With r2SCAN, we obtain for γ-brass Pd2Zn11 a lowest optical vibration at Γ of 34 cm⁻¹ and a highest vibration at Γ, without the longitudinal shift of 233 cm⁻¹. With HSE06, we obtain for Si4SeS7 (space group C2) a computed band gap of 2.37 eV. Calculations on the (20-1) surface of Cu2Te3 (space group C2/m) with rev-vdW-DF2 yield a work function of 4.84 eV. With r2SCAN+rVV10, we obtain for Ca5In2Sb6 (space group Pbam) a volume of 30.2 Å³/atom. Calculations on SrCdB8O14 (space group Pm) with r2SCAN yield an energy above competing phases of 20 meV/atom. Calculations on TiAg2Al5(001) surface (space group Pmma) with RPBE (remark: on (001), next to Ag) yield a barrier to splitting gaseous H2O in RPBE of 1.68 eV, a transition-state energy for splitting H2O in RPBE of 1.68 eV and an energy of H2O's fragments side by side in RPBE of 1.35 eV. With r2SCAN, we obtain for Nd3Y3Mg23 (space group R3m) an energy of formation of -0.09 eV/atom. Calculations on Mo4CdSnB4 (space group I-42m) with r2SCAN yield a bulk modulus of 185 GPa. Calculations on TlGa2(BO3)3(010) surface (space group Cc) with r2SCAN+rVV10 (remark: a learned potential puts a cut that couldn't be used 0.24 J/m² lower) yield a semilocal ionisation energy of 7.89 eV and a semilocal electron affinity of 4.88 eV. With r2SCAN+rVV10 with independent particles and HSE06's gap, at 589 nm, we obtain for AuRhS2 (space group R-3m) (gap: HSE06, wavelength: 589, thickness: 500) a refractive index at 589 nm, if that lies below the direct gap of 3.86 and a birefringence at 589 nm, if that lies below the direct gap of 0.526. With r2SCAN, we obtain for La3NdNi4 (space group P3m1) a volume of 25.7 Å³/atom. Calculations on HgSn13Se26 (space group R-3) with r2SCAN+rVV10 yield a volume of 26.6 Å³/atom. With r2SCAN, we obtain for LiMgHf2B6 (space group P21/m) a bulk modulus of 121 GPa. Calculations on CaLaScHfO6 (space group Pc) with HSE06 yield a computed band gap of 5.90 eV. Calculations on ScHf5N8 (space group C2/m) with r2SCAN yield an energy of formation of -1.75 eV/atom. Calculations on NaBiTe2 (space group Fd-3m) with HSE06 with spin-orbit coupling yield an excess of the least direct gap over the band gap by HSE06 with spin-orbit coupling of 0.27 eV and a narrowing of HSE06's band gap by spin-orbit coupling of 0.83 eV. With r2SCAN, we obtain for Ir2Cu3 (space group R-3m) a shear modulus of 107 GPa and a Young's modulus of 278 GPa. Calculations on Sc(SH)S (space group I41md) with HSEsol yield an energy of formation of -1.38 eV/atom. Calculations on LiTlSe2 (space group I-42d) with HSE06 yield a computed band gap of 1.64 eV. Calculations on Zn26PdO27 (space group I4/mmm) with r2SCANh yield an energy of formation of -1.50 eV/atom. With r2SCAN+D4, we obtain for Lu4GeC2 (space group R-3m) (remark: the magnetic order is undecided) a net moment of 0.06 μB/atom. With HSE06+D3, we obtain for Rb2AsSe2 (space group C2/m) an energy of formation of -0.92 eV/atom. With r2SCAN, we obtain for LaTa3O9 (space group Pmma) a net moment of 0.00 μB/atom. Calculations on CuGaCl4 (space group P-43n) with HSE06 yield a computed band gap of 4.05 eV.